First-principles data

ZnWNb6 [I4/mmm], neutral vacant Nb site (8-fold site), 32-site supercell, all Δμ = 0 relative to the elemental phases
functional: PET-OMat-S (machine-learned potential)
formation energy: 2.44 eV